otherwise clean Si(001)-2×1, with its top layer of Ge, reaction SnH2* → SnH* + H* (decomposition of an adsorbed fragment; the group's H moves to a surface Ge atom that is bonded to its site) bridging neighbouring atoms of two dimers in one row (Ge and Ge), 2.36 nm² cell | rev-vdW-DF2//r2SCAN+rVV10 (remark: r2SCAN+rVV10 missed its lab check on barriers; the reference surface relaxed to a lower form) | activation barrier 0.47 eV | reverse barrier 0.83 eV
gaseous HO2, name: hydroperoxyl radical | binary-encounter-Bethe (BEB) theory on G0W0 levels//ωB97X-D3(BJ) (remark: this method missed its lab check) | peak total electron-impact ionization cross section 3.58 Å²
B-O bond cleavage in B(OH)2-OSi(OH)3 (a borosilicate glass cluster model) by H3PO4 with H3O⁺ in aqueous solution, reactants plus 3 explicit H2O, preformed etchant complex conc. 1 M, associative mechanism | ωB97M-V/SMD//B3LYP-D4 (remark: this method missed its lab check) | gas-phase electronic part of the Gibbs energy barrier at 25 °C -53.9 kJ/mol | continuum solvation part of the Gibbs energy barrier at 25 °C 34.4 kJ/mol | zero-point part of the Gibbs energy barrier at 25 °C 18.2 kJ/mol | thermal enthalpy part of the Gibbs energy barrier at 25 °C -4.9 kJ/mol
diffusion of the pair of substitutional Cu and a vacancy on Ni sites along the (011) twin boundary in MnP-type NiSi | PBEsol (remark: not checked against measurements) | segregation energy from the same defect in bulk NiSi (negative if bound) -0.49 eV
clean Mo(110), band of the antisymmetric deformation of CH3 bonded to N (the lower in wavenumber of 2 such; 2 modes per cell) at the reacting site before the step NMe2* + H* → HNMe2 (earlier: HNMe2 dissociates at a bond to H), simulation cell of 1.1 nm² | r2SCAN+rVV10 (remark: such values missed their lab check in r2SCAN+rVV10) | harmonic wavenumber of the band's lowest mode 1375 cm-1 | harmonic wavenumber of the band's highest mode 1392 cm-1
GaP [F-43m], N on P's site at the coherent twin boundary on (111), a rotation twin, charge 0, relative to its site in the bulk | HSE06 on r2SCAN geometries (VASP) (remark: not checked against measurements) | site energy (1.2 Å from the fault's middle towards the cation face, in hexagonal stacking) 0.005 eV | site energy (2.0 Å from the fault's middle towards the anion face, in cubic stacking) 0.015 eV | site energy (5.1 Å from the fault's middle towards the anion face, in cubic stacking) 0.001 eV
(100) silicon with a 2×1 dimer reconstruction and every dimer atom singly H-terminated, etch step (*Si)2(*SiH)SiH + H2O2(g) → (*Si)2SiH(OH) + *SiH(OH) (H2O2 breaking the Si-Si dimer bond; biaxially strained by -2%), in-plane cell area of 1.14 nm² | r2SCAN+rVV10 | change in the cell's outward dipole (after the step, with any gaseous product gone, from the surface before the step) 0.05 e Å
interface-adjacent H interstitial in the SiO2/GaN(1-100) heterostructure, 1.3 Å into GaN from interface 2, bonded to 1 N in charge state +1 and to 3 Ga in charge state -1 | HSE06 (remark: one site in one model; the H stays a proton, with its electrons on the stack's own atoms; its depth differs with its charge; this method missed its lab check) | effective correlation energy U (charge 0) -0.17 eV